Calculations on gaseous [AlMe2I]2 with PBE0-D3(BJ) yield a distance from the central Al to the ligand C atom of 1.946 angstrom, a shortest centre–ligand Al–I bond length of 2.703 angstrom, a longest Al–I coordination distance at the Al center of 2.706 angstrom, a q_IAO of the central Al of 0.84 e, a Bader partial charge on the Al centre of 2.25 e and a separation of the two central atoms of 3.623 angstrom.
With ωB97X-D3(BJ), we obtain for an intermediate of the gas-phase ligand exchange CoCp2 + AlCl3 → CoCpCl + AlCpCl2 (doublet, with both the old and the new bonds) an aluminum–carbon distance for the bond that the reaction forms of 2.03 angstrom and an Al-C Mayer bond order (bond formed by the reaction) of 0.91.
Calculations on the transition state of the gas-phase ligand exchange Pt(MeCp)(CH3)3 + AlH3 → PtH(MeCp)(CH3)2 + AlH2(CH3) (singlet path, step 2 of 2) with ωB97X-D3(BJ) yield an aluminum–carbon distance for the bond that the reaction forms of 2.00 angstrom and an Al-C Mayer bond order (bond formed by the reaction) of 0.91.
Calculations on the transition structure for formation of Ir(CH3)(CO)3 and Al(CH2CHCH2)(CH3)2 via gas-phase ligand exchange of Ir(CH2CHCH2)(CO)3 with Al(CH3)3 (singlet path) with ωB97X-D3(BJ) yield an Al···C separation in the nascent bond of 2.15 angstrom and a Mayer bond order of the incipient Al···C bond of 0.74.
With ωB97X-D3(BJ), we obtain for the gas-phase ligand exchange Al(CH3CH(CH3)O)(CH3)2 + AlCl3 → Al(CH3CH(CH3)O)(CH3)Cl + Al(CH3)Cl2 a bond length r(Al–C) (reactant 1, reacting bond) of 1.95 angstrom, a MBO(Al–C) for the reacting bond in the first reactant of 1.08, a Hirshfeld charge q_Al in reactant 1 of 0.61 e, an Al–Cl bond length (reacting bond, second reactant) of 2.07 angstrom, a MBO of the reacting Al–Cl bond in reactant 2 of 1.27 and an Al Hirshfeld charge (reactant 2) of 0.54 e.
With ωB97X-D3(BJ), we obtain for the post-reaction complex for the gas-phase ligand metathesis Pt(CH2CHCH2)2 + Al(CH3)3 → Pt(CH2CHCH2)(CH3) + Al(CH2CHCH2)(CH3)2 (singlet) an aluminum–carbon distance for the bond that the reaction forms of 2.03 angstrom and an Al-C Mayer bond order (bond formed by the reaction) of 0.90.
Calculations on the gas-phase silylation reaction Al(C2H5)3 + Si2H6 → Al(C2H5)2(SiH3) + SiH3CH2CH3 with ωB97X-D3(BJ) yield a bond length r(Al–C) (reactant 1, reacting bond) of 1.96 angstrom, a MBO(Al–C) for the reacting bond in the first reactant of 1.03, a Hirshfeld charge q_Al in reactant 1 of 0.57 e, an interatomic distance of the second reactant's Si–Si bond involved in the reaction of 2.33 angstrom, a Mayer bond order of the reacting Si–Si bond in the second reactant of 0.95 and a Hirshfeld charge q(Si) at the reaction centre of the second reactant of 0.2 e.
Calculations on gaseous AlMe3(py)⁻ (doublet, anion of: trimethyl(pyridine)aluminium) with ωB97X-D3(BJ) yield a central atom–ligand distance d(Al–C) of 2.005 angstrom, a R_Al–N of 1.930 angstrom, a narrowest C–Al–C angle of 111 degrees, a largest angle subtended at Al by two C atoms of 112 degrees and a bond angle ∠(C–Al–N) of 107 degrees.
Calculations on the reactant complex of the gas-phase reaction Al(CH3CH(CH3)O)(CH3)2 + SiH3NHSiH3 → Al(CH3CH(CH3)O)(N(SiH3)2)(CH3) + CH4 (singlet; second reactant: a molecular model of an imide bridge; surface modeled: silicon nitride) with ωB97X-D3(BJ) yield a scissile Al–C bond distance of 1.96 angstrom, a Mayer bond index of the Al-C bond that the reaction cleaves of 1.11, a scissile H–N bond distance of 1.02 angstrom, a Mayer bond index of the H-N bond that the reaction cleaves of 0.88, an aluminum–nitrogen distance for the bond that the reaction forms of 1.98 angstrom and an Al-N Mayer bond order (bond formed by the reaction) of 0.56.
With ωB97X-D3(BJ), we obtain for the reactant-side complex (gas-phase protolysis, Al(C2H5)3 + N2H4 → Al(NH2NH)(C2H5)2 + C2H6) (singlet) a scissile Al–C bond distance of 1.99 angstrom, a Mayer bond index of the Al-C bond that the reaction cleaves of 0.98, a scissile H–N bond distance of 1.01 angstrom, a Mayer bond index of the H-N bond that the reaction cleaves of 0.98, an aluminum–nitrogen distance for the bond that the reaction forms of 2.08 angstrom and an Al-N Mayer bond order (bond formed by the reaction) of 0.53.
Calculations on gaseous AlMe(OH2)⁻ (doublet, in loosely held pieces, anion of: aqua(methyl)aluminium) with ωB97X-D3(BJ) (remark: more diffuse functions might bind the anion more; the ion is at best metastable) yield a R_Al–C of 2.043 angstrom and a R_Al–O of 3.527 angstrom.
Calculations on the reactant complex of the gas-phase ligand exchange AlH(CH3)2 + SiH3N(CH3)2 → AlH(N(CH3)2)(CH3) + SiH3CH3 (singlet) with ωB97X-D3(BJ) yield a scissile Al–C bond distance of 1.97 angstrom, a Mayer bond index of the Al-C bond that the reaction cleaves of 1.05, a scissile Si–N bond distance of 1.79 angstrom, a Mayer bond index of the Si-N bond that the reaction cleaves of 0.88, an aluminum–nitrogen distance for the bond that the reaction forms of 2.06 angstrom and an Al-N Mayer bond order (bond formed by the reaction) of 0.44.
With PBE0-D3(BJ), we obtain for gaseous Al(CH2CHCH2)I2 a central Al to ligand C bond distance of 1.955 angstrom, a central Al to ligand I bond distance of 2.476 angstrom, a q_IAO(Al) of the central atom of 0.70 e and a Bader atomic charge at the Al centre of 2.21 e.
With ωB97X-D3(BJ), we obtain for gaseous AlMe2I⁻ (doublet, anion of: iododimethylaluminium) a central atom–ligand distance d(Al–C) of 2.002 angstrom, a R_Al–I of 2.647 angstrom, a carbon–aluminum–carbon angle of 112 degrees and a bond angle ∠(C–Al–I) of 105 degrees.
With ωB97X-D3(BJ), we obtain for the gas-phase silylation Al(CH3CH(CH3)O)(CH3)2 + SiH4 → Al(CH3CH(CH3)O)(SiH3)(CH3) + CH4 a bond length r(Al–C) (reactant 1, reacting bond) of 1.95 angstrom, a MBO(Al–C) for the reacting bond in the first reactant of 1.08, a Hirshfeld charge q_Al in reactant 1 of 0.61 e, a H–Si bond length (reacting bond, second reactant) of 1.48 angstrom and a MBO of the reacting H–Si bond in reactant 2 of 0.96.
Calculations on the transition state of the gas-phase ligand exchange AlH(CH3)2 + SiH3N(CH3)2 → AlH(N(CH3)2)(CH3) + SiH3CH3 (singlet path) with ωB97X-D3(BJ) yield a length of the Al-C bond being cleaved of 2.16 angstrom, a Mayer bond order for the Al-C bond being cleaved of 0.53, a length of the Si-N bond being cleaved of 1.96 angstrom, a Mayer bond order for the Si-N bond being cleaved of 0.62, an Al···N separation in the nascent bond of 1.90 angstrom and a Mayer bond order of the incipient Al···N bond of 0.65.